Calculated properties

PBE0-D3(BJ) on r²SCAN+rVV10 geometries predicts that the reaction Si-O + HF → Si-F + H-O of one molecule with one Si-O bond in amorphous Si42C10O64 cell representing H-free SiOC with 9 at.% C (at one 1.67 Å bond picked for a low transition state, with the attacked Si bonded to 4 O, and the leaving O to 2 Si at an angle of 133° to the bond) (remark: the same calculation in r2SCAN+rVV10 missed its lab check on reaction energies; the glass is a bond-switching model) has a reaction energy (from the free gas and the empty glass, negative if favourable) of -1.86 eV.

PBEsol on HSE06 geometries gives As on Si's site next to P on Si's site in α-quartz SiO2 (P3221) (charge -1, spin 1/2, about C1 symmetry, nucleus: As with 3 O at 1.82 to 2.07 Å, part of the defect and with the most spin) (remark: this charge is never the stable one; the isotropic part lacks core polarization; in a test radical the isotropic part was over 25% off the all-electron value) an isotropic ⁷⁵As hyperfine coupling a of -114 MHz and an axial ⁷⁵As hyperfine coupling b (A∥ = a + 2b) of 279 MHz.

RPBE//rev-vdW-DF2 predicts that Ru(C6H6)(chd) adsorbed on Ru(0001) precovered with 1.3 C6H6 per nm² (1.59 nm² cell, chd: 1,3-cyclohexadiene) (remark: the same calculation in rev-vdW-DF2 missed its lab check on clean surfaces) has an adsorption energy (negative if bound) of 0.70 eV and a change in adsorption energy from the clean surface (positive if weaker) of 0.50 eV.

r²SCAN ΔSCF on r²SCAN+rVV10 geometries predicts that a surface Al atom (bonded to 6 Ru and 4 Al, and to B of the adsorbate; level with the adsorbate-free surface's top heavy atom) beside intact adsorbed BH3 on bare RuAl(110) (coverage 1.00 per nm²) (remark: its lab check passed, but had no case like this; partly dissociated, with a bond stretched by over 18%) has a core-level Al 2p3/2 binding-energy shift (relative to the substrate's own line) of 0.28 eV, an initial-state part of the Al 2p3/2 shift (relative to the substrate's own line) of 0.45 eV and a final-state (screening) part of the Al 2p3/2 shift (relative to the substrate's own line) of -0.17 eV.

ωB97M-V//ωB97X-D3(BJ) predicts that the reaction SiH(CF3)(g) + e⁻ → SiH⁻(g) + CF3(g) (remark: not checked against measurements) has a thermochemical threshold energy at 0 K of 2.01 eV.

RPBE on rescaled r²SCAN geometries gives a free-standing 1.28 nm thick (100) film of NiSi (Pnma) (20 atomic layers, both faces Si-terminated and cut 0.87 Å above the next Ni layer, 300 K, current along [010]) (remark: not checked against measurements) a ballistic conductance per width (Fermi level shifted by -0.2 eV) of 10.2 G₀/nm, a ballistic conductance per width (Fermi level shifted by -0.1 eV) of 9.57 G₀/nm, a ballistic conductance per width (Fermi level shifted by +0.1 eV) of 7.68 G₀/nm and a ballistic conductance per width (Fermi level shifted by +0.2 eV) of 8.52 G₀/nm.

HSE06 at r²SCAN's lattice predicts that interstitial H in wurtzite AlN (P63mc) (charge -1, C3v symmetry, local vibrational mode: the 2nd highest of 2) has a harmonic wavenumber of 1373 cm-1.

harmonic transition-state theory on optB88-vdW//rev-vdW-DF2 gives the decomposition of adsorbed cyclo[CH2CH2CH2CH2CH2] to adsorbed cyclo[CH2CH2CH2CH2CH] and adsorbed H on Si-terminated PtSi(011) (cell axes b < a < c) (remark: the same calculation in rev-vdW-DF2 missed its lab check on barriers) a log10 of the forward rate constant in s⁻¹ (200 °C) of -0.2, a log10 of the forward rate constant in s⁻¹ (300 °C) of 1.9, a log10 of the forward rate constant in s⁻¹ (400 °C) of 3.3, a log10 of the backward rate constant in s⁻¹ (300 °C, per site at unit coverages) of -6.7 and a log10 of the reaction probability per collision from the gas (300 °C) of -9.5.

r²SCAN-D4//ωB97X-D3(BJ) predicts that the polar dissociation of an isolated TaH2 molecule to TaH⁺ and H⁻ by electron impact (remark: not checked against measurements; a ground state's spin is unsure) has a thermochemical threshold energy at 0 K of 9.44 eV.

HSE06 hybrid DFT gives Ga-site Ba (Ba_Ga) in zinc-blende gallium arsenide (with the pure elements as reservoirs) (remark: not converged with the cell's size; not checked against measurements) a formation energy with Fermi level at valence band top (charge +1) of 1.66 eV.

BEEF-vdW on rescaled rev-vdW-DF2 geometries predicts that Rh(100) with one Rh atom 3.7 Å below the surface replaced by I (remark: the same calculation in rev-vdW-DF2 missed its lab check on pure metals) has a substitution energy (I taken from gaseous HI minus ½ H2, Rh returned to solid Rh) of 2.23 eV.

optB88-vdW//r²SCAN+rVV10 predicts that HfCl4 adsorbed on a full inhibitor layer of acetylacetone (enol) (bound by Hacac + OH* → C5H7O2* + H2O; 2.5 per nm²), less one molecule per cell, on disordered RuO2 layer on Ru(0001), with 3.8 OH per nm² (a model of ruthenium's native oxide) (1.57 nm² cell) (remark: not checked against measurements; its electronic state is in doubt; one patch of a glass that a learned potential made) has a molecular adsorption energy (negative if bound) of -1.95 eV.

PBEsol + Boltzmann transport with a constant mean free path gives Hf5Pd9P7 (Amm2, No. 38) (r2SCAN structure, axes a < c < b) (remark: the same calculation in r2SCAN missed its lab check; so anisotropic that a polycrystal's value can lie far from the mean) an apparent carrier density from the size of the mean Hall coefficient at 295 K of 2.60 ×10²² cm⁻³ and a Hall mobility at 295 K per nm of mean free path of 0.427 cm²/(V s).

RPBE//rev-vdW-DF2 predicts that SiH(CH3)2* on Co(0001) (remark: the same calculation in rev-vdW-DF2 missed its lab check) has a formation energy (against CH4(g), SiH4(g) and H2(g)) of 0.10 eV.

r²SCAN+rVV10 gives monoclinic (P21/c) HfO2 with Al on 12.5% of the cation sites, Ge on 6.25% of the cation sites and compensating vacancies on 3.12% of the O sites (stress-free, one quasi-random Hf26Al4Ge2O62 cell) an effective coordination number of O of 3.1 and a mean bond length of O of 2.054 Å.

LAK on r²SCAN geometries gives an In atom (neighbours O at 2.12, 2.12, 2.21 and 2.24 Å; nearest metal In at 3.13 Å; 2.05 Å from the defect) at an O vacancy (charge +1; the missing O was bonded to 3 In; nearest metals In at 1.9 Å, In at 2.1 Å, In at 2.7 Å, Zn at 3.0 Å and Zn at 3.3 Å) in amorphous In-Zn-O with In:Zn = 1:1 (remark: a learned potential made the glass; this form is never the stable one in HSE06) a net s spin on the atom (in its PAW sphere) of 0.045 electrons, a net p spin on the atom (in its PAW sphere) of 0.058 electrons and a net d spin on the atom (in its PAW sphere) of 0.008 electrons.